Calculated properties

formula & symmetry & method & calculated least direct gap [eV] & calculated band gap with spin-orbit coupling [eV] \\
\hline
IrSbSe$_{4}$ & C2/m, No. 12 & HSE06 hybrid DFT & 1.12 & 0.95 \\